Computed values

transition-state theory on rev-vdW-DF2//r2SCAN+rVV10 gives the reaction O-H* + Hf(NMe2)4 → O-Hf(NMe2)3* + HNMe2 (Hf(NMe2)4 = tetrakis(dimethylamido)hafnium) at a full inhibitor layer of octylphosphonic acid (bound by OctPO3H2 + OH* → PC8H17O3* + H* + H2O; 5.0 per nm²) on amorphous HfO2 with 6.7 OH per 100 Å² of surface (1.19 nm² supercell, gas pressure 10 Pa) (remark: not checked against measurements; from a constrained structure, not a true saddle; one patch of a glass that a learned potential made; the final products' energy is unknown; the reference layer relaxed to a lower form; with estimated vibrations) a log₁₀ of the net reaction rate per surface site (s⁻¹) at 150 °C, side reactions ignored of -193.5, a log₁₀ of the net reaction rate per surface site (s⁻¹) at 250 °C, side reactions ignored of -157.6 and a log₁₀ of the net reaction rate per surface site (s⁻¹) at 350 °C, side reactions ignored of -133.1.
transition-state theory on optB88-vdW//r2SCAN+rVV10 predicts that the reaction O-H* + Ru(tmm)(CO)3 → O-Ru(CO)3(tmm·H)* (Ru(tmm)(CO)3 = tricarbonyl(trimethylenemethane)ruthenium) at a full inhibitor layer of (dimethylamino)dimethyl(3,3,3-trifluoropropyl)silane (bound by SiMe2(C2H4CF3)(NMe2) + H* → SiC5H10F3* + C2H7N; 2.1 per nm²) on amorphous SiO2 with 4.1 OH per 100 Å² of surface (1.45 nm² supercell, gas pressure 10 Pa) (remark: not checked against measurements; from a constrained structure, not a true saddle; one patch of a glass that a learned potential made; the product can fall back, so it assumes a further step that takes 1 s; the slab has a lower form; with estimated vibrations) has a log₁₀ of the net reaction rate per surface site (s⁻¹) at 150 °C, side reactions ignored of -13.5, a log₁₀ of the net reaction rate per surface site (s⁻¹) at 250 °C, side reactions ignored of -13.7 and a log₁₀ of the net reaction rate per surface site (s⁻¹) at 350 °C, side reactions ignored of -13.8.